Computed values

Q: What does r2SCAN+SOC give for Mg2Au2Ag (space group P4/mbm) (remark: doubtful)?
A: The D(E) averaged from about 0.4 eV below to about 0.4 eV above E_F is 0.271 states/eV per atom.

Q: What does PET-OMat-S (machine-learned potential) give for the (111) face of L12 Pu₃Ga (10.3 Å thin film) (remark: not the ground state)?
A: The specific surface energy is 0.92 J/m².

Task: estimate the HSE03 result for the (100) surface of NiGaO3 (space group R-3) (8.2 Å film).
Answer: calculated energy gap 1.22 eV

Task: estimate the DFT-LDA result for monoclinic Cu₆Pd₂Sn₃ (space group No. 12).
Answer: calculated energy gap 0.00 eV

Q: What does MACE-MPA-0+D3(BJ) (machine-learned potential) give for the (100) face of monoclinic ordered GaP₀.₄As₀.₄Sb₀.₂ (space group No. 5) (8.9 Å thin film)?
A: The specific surface energy is 1.07 J/m².

Task: estimate the HSE result for monoclinic TaWCo₃ (space group No. 9).
Answer: D(E) averaged from about 0.4 eV below to about 0.4 eV above E_F 0.504 states/eV per atom

Task: estimate the r²SCAN result for a neutral Ag vacancy in Sc2AgAl2 (space group P4/mbm) (30-atom cell).
Answer: D(E) averaged from about 0.4 eV below to about 0.4 eV above E_F 0.658 states/eV per atom

Q: What does GGA-PBEsol give for a neutral Sr antisite on the Ba site in tetragonal Ba₂SrAg₂ (space group No. 127) (30-atom supercell)?
A: The D(E) averaged from about 0.4 eV below to about 0.4 eV above E_F is 0.759 states/eV per atom.

Task: estimate the HSE result for Hf substituting for Ta (next to 4 Ir and 4 Mo) in Ta4Mo3Ir (space group Pmmm) (6.25% Hf).
Answer: D(E) averaged from about 0.4 eV below to about 0.4 eV above E_F 0.423 states/eV per atom

Task: estimate the DFT-LDA result for Ga4TeSe3 (space group P63mc) (remark: doubtful: it includes the strain energy of another functional's geometry).
Answer: E_form -0.47 eV per atom

Task: estimate the PBEsol+SOC result for the (001) face of cubic NpB₁₂ (space group No. 225) (7.4 Å thin film) (remark: doubtful).
Answer: workfunction 5.15 eV

Task: estimate the SCAN result for a Pb dopant on a Si site (site 8 of 8) in orthorhombic Si₄CGe₃ (space group No. 25) (doped with 12.5% lead).
Answer: D(E) averaged from about 0.4 eV below to about 0.4 eV above E_F 0.122 states/eV per atom